compound & space group & case & theory & remark & E$_{rel}$ (reference: P4mm ordering, 17% unlike pairs) [meV/atom] \\
\hline
tetragonal NbZrCN & P4/mmm & ordered P4/mmm structure with 67% unlike-atom pairs & optB88-vdW & doubtful: it includes the strain energy of another functional's geometry & 29.16 \\